Calculated properties

Q: What does LDA give for a Pb_Zr center (next to 6 N) in Zr₃CN₂ (P3̄m1) (1 in 12)?
A: The D(E) averaged from about 0.4 eV below to about 0.4 eV above E_F is 0.245 states/eV per atom.

Task: estimate the optB88-vdW result for a V_Ba (q = 0) center in barium niobium tin oxide (Ba₂NbSnO₆) (P4/mmm) (30-atom cell) (remark: doubtful).
Answer: D(E) averaged from about 0.4 eV below to about 0.4 eV above E_F 0.052 states/eV per atom

Task: estimate the PBEsol result for a V_Au (q = 0) center (site 3 of 3) in Y-Au compound Y₃Au₄ (R3̄) (28-atom cell).
Answer: D(E) averaged from about 0.4 eV below to about 0.4 eV above E_F 0.659 states/eV per atom

Task: estimate the LDA result for Co4NiSi10 (R-3m).
Answer: D(E) averaged from about 0.4 eV below to about 0.4 eV above E_F 0.272 states/eV per atom

Task: estimate the r2SCAN result for Fe4NiPd3B8 (Cm) (remark: doubtful).
Answer: D(E) averaged from about 0.4 eV below to about 0.4 eV above E_F 0.286 states/eV per atom

Task: estimate the PBE result for the Ru-Ni-Al compound RuNiAl₂ (Fm3̄m).
Answer: D(E) averaged from about 0.4 eV below to about 0.4 eV above E_F 0.362 states/eV per atom

Q: What does PBE give for a V_W (q = 0) center (site 4 of 4) in WGeSi (Pm) (24-atom cell)?
A: The D(E) averaged from about 0.4 eV below to about 0.4 eV above E_F is 0.174 states/eV per atom.

Task: estimate the PBEsol result for Se substituting for S (8-fold site) in RbCu4S3 (P4/mmm) (1 in 12) (remark: doubtful).
Answer: D(E) averaged from about 0.4 eV below to about 0.4 eV above E_F 0.405 states/eV per atom